Computed values

A Zn atom (bonded to 4 O; 3.03 Å from the defect) at an O vacancy holding one H (charge +1; as H on metal; the missing O was bonded to 2 In and 2 Zn; nearest metals Zn at 1.8 Å, Zn at 2.3 Å, In at 2.5 Å, In at 2.6 Å and Zn at 2.8 Å) in indium zinc oxide (amorphous, 1 In per 3 Zn) was studied in LAK on r²SCAN geometries (remark: such values missed their lab check; a learned potential made the glass), where its quadrupole coupling C_Q of ⁶⁷Zn equals 21.4 MHz. Within HSE06 on r²SCAN geometries, a Zn atom (bonded to 3 O; to 4 O without the defect; 2.13 Å from the defect) at an O vacancy (charge +2; the missing O was bonded to 2 Ga and 3 Zn; nearest metals Zn at 2.1 Å, Ga at 2.2 Å, Zn at 2.4 Å, Zn at 2.4 Å and Ga at 2.8 Å) in amorphous InGaZnO₄ with a low mass density of 5.53 g cm⁻³ (remark: such values missed their lab check; a learned potential made the glass; includes a lasting rearrangement of the glass) is found to have a quadrupole coupling C_Q of ⁶⁷Zn of 49.0 MHz. A Zn atom (bonded to 3 O; to 4 O without the defect; 1.95 Å from the defect) at an O vacancy (charge 0; the missing O was bonded to 4 Zn; nearest metals Zn at 1.5 Å, Zn at 1.8 Å, Zn at 2.0 Å, Zn at 2.4 Å and Zn at 3.2 Å) in indium zinc oxide (amorphous, 1 In per 5 Zn) was studied in r²SCAN (remark: such values missed their lab check; a learned potential made the glass; the sign means little, as η is near 1), where its quadrupole coupling C_Q of ⁶⁷Zn equals -17.2 MHz and its field-gradient asymmetry η equals 0.94. Within r²SCAN with semicore states, a Zn atom (bonded to 4 O at 1.86 to 2.19 Å) in In-Ga-Zn oxide (amorphous, 5:1:6 metal atomic ratio) (no defects, quench #1) (remark: such values missed their lab check; a learned potential made the glass) is found to have a quadrupole coupling C_Q of ⁶⁷Zn of 38.1 MHz. A Zn atom (bonded to 5 O; 3.45 Å from the defect) at interstitial H (charge -1; as H on metal; nearest metals In at 1.8 Å, Ga at 2.2 Å, Zn at 2.3 Å, In at 3.1 Å and In at 3.3 Å) in In-Ga-Zn oxide (amorphous, 3:1:2 metal atomic ratio) was studied in r²SCAN (remark: such values missed their lab check; a learned potential made the glass; usually not the lowest form at this charge), where its quadrupole coupling C_Q of ⁶⁷Zn equals -19.5 MHz and its field-gradient asymmetry η equals 0.42. A Zn atom (bonded to 4 O at 1.91 to 2.01 Å) in gallium zinc oxide (amorphous, 1 Ga per 5 Zn) (no defects, quench #2) was studied in r²SCAN with semicore states (remark: such values missed their lab check; a learned potential made the glass), where its quadrupole coupling C_Q of ⁶⁷Zn equals 14.2 MHz. A Zn atom (bonded to 4 O at 1.94 to 2.00 Å) in indium zinc oxide (amorphous, 2 In per 1 Zn) (no defects, quench #1) was studied in LAK on r²SCAN geometries (remark: such values missed their lab check; a learned potential made the glass; the sign means little, as η is near 1), where its quadrupole coupling C_Q of ⁶⁷Zn equals -19.7 MHz. A Zn atom (bonded to 5 O; 3.63 Å from the defect) at interstitial H (charge +1; as a hydroxyl; nearest metals Zn at 2.4 Å, Zn at 2.5 Å, Zn at 2.7 Å, Ga at 2.9 Å and In at 2.9 Å) in amorphous In-Ga-Zn oxide (In:Ga:Zn = 1:3:6) was studied in LAK on r²SCAN geometries (remark: such values missed their lab check; a learned potential made the glass), where its quadrupole coupling C_Q of ⁶⁷Zn equals -15.8 MHz.